Simulation summary

| compound | case | functional | remark | result |
|---|---|---|---|---|
| reaction Ti(CH3)2Cp2* → Ti(CH2)(CH3)Cp2* + H* on Si-terminated C54-TiSi2(111) precovered with 8.8 Cl per nm² | 1.82 nm² surface supercell | harmonic transition-state theory on RPBE//rev-vdW-DF2 | the barrier may be far too high, as the path may not begin at the reactant's lowest pose; the surface itself rearranges; counts from the reactant's rearranged layer; the top may be too high, as its layer is in a higher form than the reactant's; may include a further rebuilding of the surface; only an estimate, as no saddle converged; may be too fast, as any rise to the separated fragments isn't counted | log10(reaction probability per collision from the gas) at 300 °C, site blocking by the layer ignored -38.9 |
| (CH<sub>3</sub>)<sub>3</sub>CN dissociation step Mo((CH<sub>3</sub>)<sub>3</sub>CN)2(N(CH<sub>3</sub>)<sub>2</sub>)2* → Mo((CH<sub>3</sub>)<sub>3</sub>CN)(N(CH<sub>3</sub>)<sub>2</sub>)2* + (CH<sub>3</sub>)<sub>3</sub>CN* on Mo(321), NH precoverage 9.0 nm⁻² | 1.67 nm² surface supercell | harmonic transition-state theory on optB88-vdW//rev-vdW-DF2 | the same calculation in rev-vdW-DF2 missed its lab check on clean surfaces' barriers; the barrier may be far too high, as the path may not begin at the reactant's lowest pose; the layer rearranges into a higher form than its reference, and a lower one may exist; the search may have missed a lower arrangement of the layer; DFT didn't follow the whole path; may be too fast, as any rise to the separated fragments isn't counted | log10(reaction probability per collision from the gas) at 300 °C, site blocking by the layer ignored -12.4 |
| dissociation step *Al(CH<sub>3</sub>)<sub>2</sub>F → *Al(CH<sub>3</sub>)F + *CH<sub>3</sub> on the (111) facet of Pt | - | harmonic transition-state theory on rev-vdW-DF2 | this method missed its lab check on barriers; further bonds break past the saddle | log10 of the reaction probability per incident gas molecule at 300 °C 0.0 |
| the reaction MoOCl4* → MoCl4* + O* on Si-terminated Mo3Si(110) precovered with 7.4 Cl per nm² | 1.35 nm² cell | harmonic transition-state theory on rev-vdW-DF2 | this method missed its lab check on clean surfaces' barriers; the layer rearranges into a higher form than its reference, and a lower one may exist; any barrier to entering the layer is left out; may be too fast, as any rise to the separated fragments isn't counted | log10(reaction probability per collision from the gas) at 300 °C, site blocking by the layer ignored -7.6 |
| the reaction SiH3N(CH3)2* → SiH2N(CH3)2* + H* on Ni/Si-terminated NiSi(111) precovered with 3.5 N(CH3)2 per nm² | 1.16 nm² cell | harmonic transition-state theory on rev-vdW-DF2 | this method missed its lab check on clean surfaces' barriers; the barrier may be far too high, as the path may not begin at the reactant's lowest pose; getting through the layer probably has a higher barrier; may be too fast, as any rise to the separated fragments isn't counted | log10(reaction probability per collision from the gas) at 300 °C, site blocking by the layer ignored -6.6 |
| N<sub>2</sub>H<sub>4</sub>* decomposition to NH<sub>2</sub>NH* + H* over Ru(10-15) in the presence of coadsorbed ethylcyclopentadienyl (EtCp) at 1.8 nm⁻² | 1.69 nm² surface supercell | harmonic transition-state theory on RPBE//rev-vdW-DF2 | any barrier to entering the layer is left out | log10(reaction probability per collision from the gas) at 300 °C, site blocking by the layer ignored -5.3 |
| reaction SiH3CH3* → CH3* + SiH3* on Ru/Si-terminated CsCl-type RuSi(110) precovered with 8.2 CH3 per nm² | 0.97 nm² surface supercell | harmonic transition-state theory on r2SCAN+rVV10//rev-vdW-DF2 | the same calculation in rev-vdW-DF2 missed its lab check on clean surfaces' barriers; the saddle has no imaginary mode on a rigid slab; the surface itself rearranges; the layer rearranges into a higher form than its reference, and a lower one may exist; the saddle is mainly another motion than the bond's breaking | log10(reaction probability per collision from the gas) at 300 °C, site blocking by the layer ignored -22.5 |
| dissociation of adsorbed WOCl<sub>4</sub> into WOCl<sub>3</sub>* and Cl* on Si-terminated WSi<sub>2</sub>(112) (tetragonal phase) bearing 4.8 CH<sub>3</sub> per nm² | 1.24 nm² surface supercell | harmonic transition-state theory on rev-vdW-DF2 | this method missed its lab check on clean surfaces' barriers; the surface itself rearranges; the layer rearranges into a higher form than its reference, and a lower one may exist; DFT didn't follow the whole path; may be too fast, as any rise to the separated fragments isn't counted | log10(reaction probability per collision from the gas) at 300 °C, site blocking by the layer ignored -11.7 |
| dissociation of adsorbed RhF<sub>6</sub> into adsorbed RhF<sub>5</sub> and F on H-precovered Rh(111) (9.9 H atoms per nm²) | 1.01 nm² surface supercell | harmonic transition-state theory on r2SCAN+rVV10//rev-vdW-DF2 | the same calculation in rev-vdW-DF2 missed its lab check on clean surfaces' barriers; the energy of spin polarization is rev-vdW-DF2's; any barrier to entering the layer is left out; the slab's lower magnetic state isn't used; may be too fast, as any rise to the separated fragments isn't counted | log10(reaction probability per collision from the gas) at 300 °C, site blocking by the layer ignored 0.0 |
| reaction Sc(N(CH3)2)3* → Sc(CH3NCH2)(N(CH3)2)2* + H* on Al/Sc-terminated Al3Sc(111) precovered with 15.3 Al per nm² | 2.03 nm² surface supercell | harmonic transition-state theory on RPBE//rev-vdW-DF2 | the barrier may be far too high, as the path may not begin at the reactant's lowest pose; the surface itself rearranges; only an estimate, as no saddle converged; may be too fast, as any rise to the separated fragments isn't counted | log10 of the reaction probability per incident gas molecule at 300 °C 0.0 |
| reaction Cu(hfac)(vtms)* → Cu(CF3C(O)CC(CF3)O)(vtms)* + H* on Al-terminated θ-CuAl2(001) precovered with 5.5 C2H5 per nm² | 1.83 nm² cell, hfac: hexafluoroacetylacetonate, vtms: vinyltrimethylsilane, SiC5H12 | harmonic transition-state theory on r2SCAN+rVV10//rev-vdW-DF2 | the same calculation in rev-vdW-DF2 missed its lab check on clean surfaces' barriers; the surface itself rearranges; the layer rearranges into a higher form than its reference, and a lower one may exist; any barrier to entering the layer is left out; may be too fast, as any rise to the separated fragments isn't counted | log10(reaction probability per collision from the gas) at 300 °C, site blocking by the layer ignored -22.8 |
| elementary step HCHO* → CH<sub>2</sub>* + O* on the Ir(111) surface precovered by 2.5 Me-amd nm⁻² | 1.61 nm² cell, Me-amd: N,N'-dimethylacetamidinate | harmonic transition-state theory on RPBE//rev-vdW-DF2 | any barrier to entering the layer is left out | log10(reaction probability per collision from the gas) at 300 °C, site blocking by the layer ignored -11.6 |
| reaction Ni(CH2CHCH2)(Cp)* → Ni(CH2CHCH2)* + (Cp)* on Ni-terminated δ-Ni2Si(100) (axes b < a < c) precovered with 5.7 CH3 per nm² | 1.05 nm² surface supercell | harmonic transition-state theory on optB88-vdW//rev-vdW-DF2 | the same calculation in rev-vdW-DF2 missed its lab check on clean surfaces' barriers; the layer rearranges into a higher form than its reference, and a lower one may exist; any barrier to entering the layer is left out; no saddle, and the path may rise further; may be too fast, as any rise to the separated fragments isn't counted | log10(reaction probability per collision from the gas) at 300 °C, site blocking by the layer ignored -3.6 |
| the reaction H2* → 2 H* on Al-terminated Al3Ta(110) precovered with 10.0 C per nm² | 1.4 nm² cell | harmonic transition-state theory on optB88-vdW//rev-vdW-DF2 | the same calculation in rev-vdW-DF2 missed its lab check on clean surfaces' barriers; the surface itself rearranges; counts from the reactant's rearranged layer; may include a further rebuilding of the surface; a lower path may have been missed | log10(reaction probability per collision from the gas) at 300 °C, site blocking by the layer ignored -4.9 |
| the reaction MoCl5* → MoCl4* + Cl* on Si-terminated tetragonal MoSi2(112) precovered with 6.5 Cl per nm² | 1.24 nm² cell | harmonic transition-state theory on RPBE//rev-vdW-DF2 | the barrier may be far too high, as the path may not begin at the reactant's lowest pose; the saddle has no imaginary mode on a rigid slab; the surface itself rearranges; the layer rearranges into a higher form than its reference, and a lower one may exist; may include a further rebuilding of the surface; the saddle is mainly another motion than the bond's breaking; may be too fast, as any rise to the separated fragments isn't counted; further bonds break past the saddle | log10(reaction probability per collision from the gas) at 300 °C, site blocking by the layer ignored -40.7 |
| reaction AlH(CH3)2* → Al(CH3)2* + H* on Al-terminated γ-TiAl(110) precovered with 17.5 Al per nm² | 1.37 nm² surface supercell | harmonic transition-state theory on r2SCAN+rVV10//rev-vdW-DF2 | the same calculation in rev-vdW-DF2 missed its lab check on clean surfaces' barriers; the slab's lower magnetic state isn't used | log10 of the reaction probability per incident gas molecule at 300 °C 0.0 |
| H loss from Si<sub>3</sub>H<sub>8</sub>* to give SiH<sub>3</sub>SiHSiH<sub>3</sub>* and H* on the Si-terminated (10-12) facet of TaSi<sub>2</sub> already carrying 15.7 F adatoms per nm² | 1.53 nm² surface supercell | harmonic transition-state theory on rev-vdW-DF2 | this method missed its lab check on clean surfaces' barriers; the layer has a lower arrangement that the search missed; the surface itself rearranges; counts from the reactant's rearranged layer; the top may be too high, as its layer is in a higher form than the reactant's; the search may have missed a lower arrangement of the layer; may include a further rebuilding of the surface | log10(reaction probability per collision from the gas) at 300 °C, site blocking by the layer ignored -12.9 |
| SiI<sub>3</sub>N(CH<sub>3</sub>)<sub>2</sub>* → N(CH<sub>3</sub>)<sub>2</sub>* + SiI<sub>3</sub>* on the Si-terminated HfSi(210) surface (b < c < a) | - | harmonic transition-state theory on RPBE//rev-vdW-DF2 | it probably has a faster way to split; only an estimate, as no saddle converged | log10 of the reaction probability per incident gas molecule at 300 °C -3.7 |
| surface reaction SiH<sub>2</sub>Cl<sub>2</sub>* → SiHCl<sub>2</sub>* + H* on silicon-terminated NbSi<sub>2</sub>(10-12) precovered with 7.8 CH<sub>3</sub>/nm² | 1.53 nm² surface supercell | harmonic transition-state theory on RPBE//rev-vdW-DF2 | the surface itself rearranges; the layer rearranges into a higher form than its reference, and a lower one may exist; may include a further rebuilding of the surface; the barrier may be far too high, as the top wasn't joined to the reactant; any barrier to entering the layer is left out; no saddle, as the path falls straight to the products | log10(reaction probability per collision from the gas) at 300 °C, site blocking by the layer ignored -22.3 |
| RuF5* dissociation into RuF4* and F* on Al-terminated RuAl(100) with 22.3 preadsorbed Ru atoms per nm² | 1.07 nm² cell | harmonic transition-state theory on r2SCAN+rVV10//rev-vdW-DF2 | the same calculation in rev-vdW-DF2 missed its lab check on clean surfaces' barriers; the layer has a lower arrangement that the search missed; may include the slab's own magnetism; counts from the reactant's rearranged layer; the layer is metastable; may be too fast, as any rise to the separated fragments isn't counted; further bonds break past the saddle | log10 of the reaction probability per incident gas molecule at 300 °C 0.0 |
| reaction Ni(dmap)2* → Ni(dmap)* + dmap* on Al/Ni-terminated NiAl(110) precovered with 1.8 CH3CH(CH2)CH3 per nm² | 1.64 nm² cell, dmap: 1-dimethylamino-2-propoxide | harmonic transition-state theory on optB88-vdW//rev-vdW-DF2 | the same calculation in rev-vdW-DF2 missed its lab check on clean surfaces' barriers; the path may rise further; any barrier to entering the layer is left out; only an estimate, as no saddle converged; may be too fast, as any rise to the separated fragments isn't counted; DFT didn't follow the whole path | log10(reaction probability per collision from the gas) at 300 °C, site blocking by the layer ignored 0.0 |
| I loss from SiH<sub>2</sub>I<sub>2</sub>* to give SiH<sub>2</sub>I* and I* on the Si-terminated (111) facet of NiSi<sub>2</sub> already carrying 8.7 Cl adatoms per nm² | 1.15 nm² surface supercell | harmonic transition-state theory on optB88-vdW//rev-vdW-DF2 | the same calculation in rev-vdW-DF2 missed its lab check on clean surfaces' barriers; the barrier may be too high, as the path starts above the reactants' lowest state; the surface itself rearranges; the layer rearranges into a higher form than its reference, and a lower one may exist | log10(reaction probability per collision from the gas) at 300 °C, site blocking by the layer ignored -23.1 |
| elementary step Si<sub>2</sub>Cl<sub>6</sub>* → SiCl<sub>2</sub>SiCl<sub>3</sub>* + Cl* on CoSi(100) (Co/Si termination, CH<sub>2</sub>CHCH<sub>2</sub> precoverage 2.6 nm⁻²) | 1.17 nm² surface supercell | harmonic transition-state theory on r2SCAN+rVV10//rev-vdW-DF2 | the same calculation in rev-vdW-DF2 missed its lab check on clean surfaces' barriers; the slab's lower magnetic state isn't used; may be too fast, as any rise to the separated fragments isn't counted | log10(reaction probability per collision from the gas) at 300 °C, site blocking by the layer ignored 0.0 |